{"formula": "Ga2AlYN4", "sg": "Cm, no. 8", "xc": "PBE", "crystallographic density D_x [g/cm³]": 5.962, "average nearest-neighbor distance [Å]": 2.075, "unit-cell edge length a [Å]": 10.30, "lattice constant b [Å]": 3.115, "length of lattice vector c [Å]": 5.473, "conventional unit cell angle β [°]": 98.78}